First-principles data

- HfPt2SSe5, sheet, +1% uniaxial strain along a shortest lattice vector: PW91 (remark: doubtful) CBM depth below vacuum 4.78 eV
- ordered Sb2S0.5SeTe1.5, 2D sheet: revPBE+D3(BJ) (remark: doubtful) CBM depth below vacuum 4.22 eV